DFT results

Pt₆AlGe (I4̄2m) was studied in PBEsol, where its elastic constant C33 equals 322.5 GPa, its elastic constant C44 equals 46.51 GPa, its Poisson's ratio (Hill average) equals 0.398, its longitudinal speed of sound in a polycrystal equals 4.199 km/s, its transverse speed of sound in a polycrystal equals 1.730 km/s and its elastic Debye temperature equals 237.5 K. In experiments on La2O3 (C-form, Ia-3), the optical gap is 5.6 eV (film, onset of strong absorption, UV absorption edge). hexagonal La₂O₃ (+0.8% biaxial strain in the (10-10) plane) was studied in HSE06, where its calculated smallest direct gap equals 5.369 eV. InHfF₅ (Imm2) (on the lattice of InTiF5) was studied in HSE06, where its calculated smallest direct gap equals 4.434 eV. Within PET-OMat-S (machine-learned potential), Ba4CaTe5 (R-3m) (remark: without LO-TO splitting) is found to have a top optical phonon of 175 cm⁻¹. Within rVV10, Mo4S7Se (Cm) is found to have a lowest optical phonon at the zone centre (negative if imaginary) of 28.34 cm⁻¹. MgBe₃Te₄ (P4̄3m) was studied in r2SCAN, where its highest zone-centre vibration of the computed cell equals 477.5 cm⁻¹ and its energy of mixing from BeTe and MgTe in the F-43m structure equals 68.91 meV/atom. Within PET-OMAD-S (machine-learned potential), Ga₄Al₂Sb₃P₃ (P3m1) is found to have an elastic constant C44 of 26.56 GPa, a Poisson's ratio (Hill average) of 0.287, a Vickers hardness (empirical estimate) of 4.502 GPa, a longitudinal speed of sound in a polycrystal of 4.710 km/s, a transverse speed of sound in a polycrystal of 2.572 km/s and an elastic Debye temperature of 294.9 K. Within PBEsol, Sc₃WO (Pm3̄m) (remark: without LO-TO splitting) is found to have a top optical phonon of 457 cm⁻¹. In2Al4P3Bi3 (P3m1) was studied in MACE-MPA-0 (machine-learned potential) (remark: doubtful: it relaxed to a cell whose proportions differ from the given one's by over 8%; without LO-TO splitting), where its top optical phonon equals 409 cm⁻¹. Within HSE06+D3(BJ), BiRhI₆ (C2) (-1.5% uniaxial strain along [100]) (remark: without LO-TO splitting) is found to have a top optical phonon of 216 cm⁻¹. AgTlS (Pnma) was studied in SevenNet-l3i5 (machine-learned potential) (remark: doubtful: it relaxed to a cell whose proportions differ from the given one's by over 8%), where its volume equals 25.4 Å³ per atom. Within HSE06, Ta₂NbV₃ (R3̄m) is found to have a volume of 15.6 Å³ per atom.